First-principles data

amorphous In-Ga-Zn oxide (In:Ga:Zn = 1:1:4), O atom (bonded to 2 In and 2 Zn; 3.43 Å from the defect) at an O vacancy holding one H (charge -1; as H on metal; the missing O was bonded to 1 In and 2 Zn; nearest metals Zn at 1.6 Å, Zn at 1.8 Å, In at 1.8 Å, In at 2.8 Å and Zn at 2.8 Å) / r²SCAN (remark: not checked against measurements; a learned potential made the glass; metals trap two of the electrons, and in HSE06 such forms are almost never as stable as charge +1; without the cell's charged background, about 0.2 eV higher per unit of positive charge; with the core hole its sign may differ) / initial-state O 1s binding energy relative to the average for oxygen in the defect-free film: -0.38 eV / ΔEB(O 1s, initial state) with respect to the same site in the defect-free cell: -0.03 eV
gas-phase dissociation CrCp(NH2)⁺ → CrCp + NH2⁺ / ωB97M-V//ωB97X-D3(BJ) (remark: not checked against measurements) / reaction energy for dissociation at 0 K: 8.18 eV
perovskite CaTiO3 with 1 Bi and 1 K for Ca per 8 formula units, most stable configuration found, stress-free, Pm symmetry, pseudocubic setting (a ≤ b ≤ c) / PBEsol (remark: the same calculation in PBEsol on the r2SCAN+rVV10 structure missed its lab check; functionals give different space groups) / electronic contribution to the permittivity along a: 6.17 / high-frequency dielectric constant along b: 5.94 / high-frequency dielectric constant along c: 5.61
monoclinic hafnium oxide, complex of substitutional In on the Hf site and substitutional F on the O site (In_{Hf}–F_{O}), -1 charge state, spin-1/2, at the O site with 3 Hf neighbors at an average distance of 2.08 Å, near-C1 symmetry / PBEsol on HSE06 geometries (remark: this charge is never the stable one) / sum of F atomic spin populations: 0.05 electrons / sum of Hf atomic spin populations: 0.20 electrons / sum of In atomic spin populations: 0.34 electrons / sum of O atomic spin populations: 0.41 electrons
tungsten disulfide (WS2), lattice S atom given an initial recoil energy, 2H, bonded to 3 W, 150 atoms at 0 K, r2SCAN+rVV10 lattice, kick [-0.11 -0.89 1 -0.55], 104° off bond, 1.1 Å impact parameter with the S atom 4.7 Å ahead, one run after a 15.7 eV kick / r2SCAN molecular dynamics / displacement of the primary knock-on atom from its lattice site at 442.03 fs: 5.35 Å
zinc-blende gallium arsenide (space group F-43m), complex of substitutional O on the As site and substitutional Be on the Ga site (O_{As}–Be_{Ga}), charge -1, spin 1/2, about Cs symmetry, nucleus: Be with 1 O at 1.62 Å and 3 As at 2.32 to 2.47 Å, part of the defect, 3.75 Å from the atom with the most spin / HSE06 (remark: this charge is never the stable one) / isotropic part of the beryllium-9 hyperfine coupling tensor: 0.10 MHz / ⁹Be anisotropic hyperfine parameter b (A∥ = a + 2b): -0.24 MHz / e²qQ/h (⁹Be): -0.95 MHz / EFG asymmetry (Vxx − Vyy)/Vzz: 0.48 / N↑ − N↓ in the atom's Voronoi cell: 0.010 electrons / p-projected spin magnetization within the atom's PAW sphere: 0.002 electrons
protonolysis reaction MoI4 + (CH3)2NNH2 → Mo(CH3N(CH3)NH)I3 + HI in the gas phase / transition-state theory with Eckart tunneling on PBE0-D3(BJ)//ωB97X-D3(BJ) (remark: the same calculation in ωB97M-V missed its lab check on rates; overstated, as the saddle lies below the reactants) / base-10 logarithm of the limiting high-pressure rate constant k∞ in cm³ molecule⁻¹ s⁻¹ at 100 °C: -14.9 / base-10 logarithm of the limiting high-pressure rate constant k∞ in cm³ molecule⁻¹ s⁻¹ at 200 °C: -15.0 / base-10 logarithm of the limiting high-pressure rate constant k∞ in cm³ molecule⁻¹ s⁻¹ at 300 °C: -15.1 / base-10 logarithm of the limiting high-pressure rate constant k∞ in cm³ molecule⁻¹ s⁻¹ at 400 °C: -15.1
wurtzite aluminum nitride (space group P63mc), complex of H at an interstitial site and substitutional B on the Al site (H_{i}–B_{Al}), overall spin moment 1 μB when the defect charge is 0, 0 μB when it is -1, metastable arrangement when it is 0 / HSE06 (remark: one charge is never the lowest (negative U); such energies were too low in their lab check) / vertical emission energy for radiative electron capture at charge state 0: 2.86 eV / vertical photoionisation energy for electron release from charge state -1: 4.54 eV / vertical emission energy for recombination of a valence band hole with the defect in charge state -1: 1.06 eV / vertical photoionization energy for hole emission from charge state 0: 2.73 eV